Simulation summary

## Ru(0001)-(2×2) with 0.25 ML of O in hcp sites, surface Ru atom (bonded to O and 9 Ru, and to N of the adsorbate; 0.9 Å below the adsorbate-free surface's top heavy atom; one of 2 alike) beside the adsorbed product of the step Ti(NMe2)4 → Ti(NMe2)3* + NMe2*, θ = 0.99 nm⁻²
PBEsol ΔSCF on r2SCAN+rVV10 geometries results
remark: its lab check passed, but had no case like this; the product may have lower forms
Fermi-referenced Ru 3d5/2 XPS binding energy calibrated to a single measured peak: 280.17 eV
EB(Ru 3d5/2) − EB(substrate Ru 3d5/2): 0.17 eV